Calculated properties

With PBE+D3(BJ), we obtain for a sheet of In3Se2S (Cm) (1L nanosheet) a nearest-neighbor distance averaged over all atoms of 2.594 Å, a thickness t measured between outermost atomic centres of 5.436 Å, a lattice parameter along the a axis of 3.966 Å and a b of 20.56 Å.
With GGA-PBEsol, we obtain for the (001) surface of orthorhombic PtSi (Pnma) (8.9 Å film) a nearest-neighbor distance averaged over all atoms of 2.400 Å, a slab thickness between the outermost nuclei of 7.881 Å and a smallest interatomic separation of 2.369 Å.
With PBE+D3(BJ), we obtain for a sheet of CdI2-type HfSe2 (layer count 2) a nearest-neighbor distance averaged over all atoms of 2.673 Å, a thickness t measured between outermost atomic centres of 9.272 Å and an average spacing between adjacent layers of 6.103 Å.
Calculations on FeNi(10-10) (R-3m) (film thickness 3.6 Å) with GGA-PBEsol yield a nearest-neighbor distance averaged over all atoms of 2.379 Å, a slab thickness between the outermost nuclei of 2.670 Å and a smallest interatomic separation of 2.369 Å.
With rev-vdW-DF2, we obtain for a sheet of MoTiTe4 (C2/m) (layer count 2) a nearest-neighbor distance averaged over all atoms of 2.751 Å, a thickness t measured between outermost atomic centres of 10.56 Å and an average spacing between adjacent layers of 6.935 Å.
With GGA-PBE, we obtain for NbTaTiC3(010) (Imm2) (film thickness 8.9 Å) a nearest-neighbor distance averaged over all atoms of 2.132 Å, a slab thickness between the outermost nuclei of 6.766 Å and a smallest interatomic separation of 2.046 Å.
With GGA-PBEsol, we obtain for the (100) surface of GaAl2 (C2/m) (7.0 Å film) a nearest-neighbor distance averaged over all atoms of 2.822 Å, a slab thickness between the outermost nuclei of 4.670 Å and a smallest interatomic separation of 2.819 Å.
With GGA-PBE, we obtain for rock-salt ZrN(110) (film thickness 13.0 Å) a nearest-neighbor distance averaged over all atoms of 2.230 Å, a slab thickness between the outermost nuclei of 11.20 Å and a smallest interatomic separation of 2.161 Å.
With GGA-PBEsol, we obtain for NiFeB(110) (Fmmm) (film thickness 5.3 Å) a nearest-neighbor distance averaged over all atoms of 2.039 Å, a slab thickness between the outermost nuclei of 4.640 Å and a smallest interatomic separation of 1.971 Å.
With GGA-PBEsol, we obtain for Zn3MgO4(010) (Cm) (film thickness 6.5 Å) a nearest-neighbor distance averaged over all atoms of 1.905 Å, a slab thickness between the outermost nuclei of 5.003 Å and a smallest interatomic separation of 1.863 Å.
With GGA-PBEsol, we obtain for TiZrHfN3(010) (Imm2) (film thickness 4.4 Å) a nearest-neighbor distance averaged over all atoms of 2.140 Å, a slab thickness between the outermost nuclei of 2.441 Å and a smallest interatomic separation of 2.108 Å.
Calculations on CdPd2La2(101) (P4/mbm) (film thickness 3.5 Å) with GGA-PBEsol yield a nearest-neighbor distance averaged over all atoms of 2.738 Å, a slab thickness between the outermost nuclei of 3.054 Å and a smallest interatomic separation of 2.624 Å.
Calculations on CaSrPBr(110) (P4/mmm) (film thickness 6.1 Å) with GGA-PBEsol yield a nearest-neighbor distance averaged over all atoms of 2.926 Å, a slab thickness between the outermost nuclei of 3.256 Å and a smallest interatomic separation of 2.924 Å.
Calculations on the (100) surface of WMoSi4 (Cmmm) (9.0 Å film) with r²SCAN yield a nearest-neighbor distance averaged over all atoms of 2.529 Å, a slab thickness between the outermost nuclei of 6.829 Å and a smallest interatomic separation of 2.505 Å.
With GGA-PBE, we obtain for fluorite-type CoSi2(111) (Fm-3m) (film thickness 18.6 Å) a nearest-neighbor distance averaged over all atoms of 2.316 Å, a slab thickness between the outermost nuclei of 16.88 Å and a smallest interatomic separation of 2.294 Å.
With GGA-PBE, we obtain for TlYbSSe(11-20) (R3m) (film thickness 8.4 Å) a nearest-neighbor distance averaged over all atoms of 2.738 Å, a slab thickness between the outermost nuclei of 6.634 Å and a smallest interatomic separation of 2.589 Å.